Calculated properties

InGaZnO₄ (amorphous, low density, 5.53 g/cm³), Zn atom (bonded to 4 O and 1 H; to 4 O without the defect; 2.19 Å from the defect) at interstitial H (charge -1; as H on metal; nearest metals Zn at 1.7 Å, Ga at 1.8 Å, Zn at 2.2 Å, Ga at 2.9 Å and Ga at 3.1 Å) by LAK on r2SCAN geometries (remark: such values missed their lab check; a learned potential made the glass; usually not the lowest form at this charge) → ⁶⁷Zn quadrupole coupling constant (C_Q) 9.3 MHz